| formula | system | theory | remark | result |
|---|---|---|---|---|
| lone Ru adatom at an A step (square microfacet) of Ru(0001), with Ta at every third step-edge site | - | transition-state theory on RPBE with PBEsol's prefactor | the same calculation in r2SCAN+rVV10 missed its lab check on barriers; the added element's arrangement is assumed | rate per path of hopping along the step's foot (25 °C) 6.4e-06 s⁻¹; rate per path of hopping along the step's foot (100 °C) 0.026 s⁻¹; rate per path of hopping along the step's foot (250 °C) 340 s⁻¹; rate per path of hopping along the step's foot (400 °C) 66000 s⁻¹ |
| CH2CC(O)CHCCC adsorbed on the Ir(211) surface | - | RPBE//rev-vdW-DF2 | the same calculation in rev-vdW-DF2 missed its lab check | formation energy (against CH4(g), H2O(g) and H2(g)) 10.41 eV |
| Au4 cluster on Cu(100) | lowest form found, unreacted with the surface | GGA-PBEsol | the same calculation in r2SCAN+rVV10 missed its lab check; a larger cell may hold a lower, longer shape | binding energy per atom against isolated adatoms (positive if bound) 0.13 eV; energy to detach one atom as an isolated adatom 0.08 eV; energy per atom relative to the bulk metal -0.05 eV; binding energy per atom against free atoms (positive if bound) 3.78 eV; energy to split into adsorbed clusters of 2 and 2 atoms 0.17 eV |
| e + ZrClBr2 → Cl + ZrBr2+ + 2e (dissociative ionization, gas phase) | - | ωB97M-V//ωB97X-D3(BJ) | not checked against measurements | thermochemical threshold energy at 0 K 12.38 eV |
| hexafluoroacetylacetone (enol) adsorbed on Si0.5Ge0.5(100)-(2×1), with one Cl on each dimer atom | coverage 0.82 per nm², intact | r²SCAN+rVV10 | one random arrangement of the alloy | deformation energy of the surface 0.00 eV; deformation energy of the adsorbate 0.00 eV; interaction energy of the deformed adsorbate and surface -0.42 eV; nonlocal dispersion term of the adsorption energy -0.31 eV |
| gaseous Hf(NMe2)3(SMe) | - | PBE0-D3(BJ) | - | dipole moment 2.40 D; HOMO energy -6.01 eV; calculated HOMO-LUMO gap 5.62 eV; zero-point energy 742.4 kJ/mol; standard entropy at 298 K 617 J/(mol K); harmonic wavenumber of the strongest infrared band 2972 cm-1 |
| the reaction Al(CH3)3* + MoO2I2* → Al(CH3)3I* + MoO2I* on Mo(110) | - | harmonic transition-state theory on optB88-vdW//rev-vdW-DF2 | the same calculation in rev-vdW-DF2 missed its lab check on barriers; an adsorbate has partly split; a pose with a barely broken bond is lower; a bond is so stretched that an adsorbate may be little more than its pieces; close to its periodic image, so may depend on the cell's size; only an estimate, as no saddle converged | log10 of the backward rate constant in s⁻¹ (300 °C, per site at unit coverages) 7.8 |
| gas-phase reaction Al(SiMe3)Cl2 → AlCl2 + SiMe3 | - | ωB97M-V//PBE0-D3(BJ) | not checked against measurements | bond dissociation enthalpy at 298 K 307.3 kJ/mol; Gibbs energy of reaction at 298 K and 1 bar 259 kJ/mol; Gibbs energy of reaction at 500 K and 1 bar 224 kJ/mol; Gibbs energy of reaction at 700 K and 1 bar 190 kJ/mol |
| CuAu-I GaAlAs2 | point defect P_{Al}, an ordered alloy | DD-RSH-CAM | - | transition level above valence band (+2/+1) 0.88 eV; transition level below conduction band (+2/+1) 1.15 eV; transition level above valence band (+1/0) 1.14 eV; transition level below conduction band (+1/0) 0.89 eV; transition level above valence band (0/-1) 1.90 eV; transition level below conduction band (0/-1) 0.13 eV |
| indium and niobium co-doped ZrO2, monoclinic P21/c polymorph, 12.5% and 12.5% of cation sites respectively | stress-free, one quasi-random Zr24In4Nb4O64 cell | r²SCAN+rVV10 | - | mean Born effective charge of In 3.67 e; mean Born effective charge of Zr 5.34 e; mean Born effective charge of Nb 6.27 e; mean Born effective charge of O -2.62 e |
| CH2CHCCH2 adsorbed on the Rh(111) surface | - | rev-vdW-DF2 | - | net Bader charge on the adsorbate -0.28 e; work function change on adsorption (one adsorbate per 1.01 nm²) -0.58 eV; highest harmonic wavenumber of the adsorbate 3022 cm-1 |
| interstitial H in a-InGaZnO4 at a reduced density of 5.24 g/cm³ | mean over sites | DD-PBE0 | a learned potential made the glass; not checked against measurements; some of its traps are shallow in r2SCAN, and may ionise in a larger cell | energy as a hydroxyl beside two trapped electrons less that as a hydride (charge -1) -0.57 eV |
| gaseous Pt(CO)2(CNMe) | name: dicarbonyl(methyl isocyanide)platinum | binary-encounter-Bethe (BEB) theory on Hartree-Fock orbitals with an ωB97M-V threshold | not checked against measurements; Hartree-Fock's electronic state may differ from DFT's | electron-impact ionization rate coefficient (Maxwellian electrons, kT = 2 eV) 7.4e-16 m³/s; electron-impact ionization rate coefficient (Maxwellian electrons, kT = 3 eV) 4.5e-15 m³/s; electron-impact ionization rate coefficient (Maxwellian electrons, kT = 5 eV) 2.5e-14 m³/s; electron-impact ionization rate coefficient (Maxwellian electrons, kT = 10 eV) 1.2e-13 m³/s |
| the aqueous cleavage of the Si-H bond of Si(SiH3)(PH2)(OH)-H (a cluster model of silicon with phosphorus) by HF | 3 further explicit waters, etchant at 1 mol/L, associative path | DLPNO-CCSD(T)/CBS//B3LYP-D4 plus ωB97M-V/SMD solvation | this method missed its lab check | Gibbs energy barrier at 25 °C (largest rise from the reactants or any minimum reached first) 75.0 kJ/mol; log10 of the Eyring rate per bond in s⁻¹ (25 °C, 1 mol/L of etchant) -0.3 |
| amorphous HfO2 with 6.7 OH/nm² | trichloro(cyclopentadienyl)hafnium adsorbed on a full inhibitor layer of (dimethylamino)trimethylsilane (bound by SiMe3(NMe2) + H* → SiC3H9* + C2H7N; 2.5 per nm²), less one molecule per cell,, 1.19 nm² cell | transition-state theory on r²SCAN+rVV10 | not checked against measurements; one patch of a glass that a learned potential made; with estimated vibrations | Arrhenius activation energy of molecular desorption (250 °C) 1.31 eV; log10 of the prefactor of molecular desorption in s⁻¹ (250 °C) 19.9; log10 of the rate constant of molecular desorption in s⁻¹ (150 °C) 4.3; log10 of the rate constant of molecular desorption in s⁻¹ (250 °C) 7.3; log10 of the rate constant of molecular desorption in s⁻¹ (350 °C) 9.3 |
| zinc blende GaN with Zn on 12.5% of the cation sites and compensating vacancies on 4.17% of the N sites | stress-free, one quasi-random Ga42Zn6N46 cell | r²SCAN | not checked against measurements | energy relative to the wurtzite phase 31.8 meV per formula unit |